Calculated properties

compound & symmetry & system & theory & calculated largest spacing between adjacent energy levels near the Fermi level [eV] & calculated ε(lowest unoccupied) − ε(highest occupied) [eV] \\
\hline
Zr2TiSiO8 & Cmm2 & Bi substituting for Zr (site 1 of 2), 1 in 8 & AM05 & 1.369 & 0.000 \\
tetragonal Rb$_{2}$ZrClBr$_{5}$ & No. 107 & - & DD-r2SCANH & 5.318 & 5.318 \\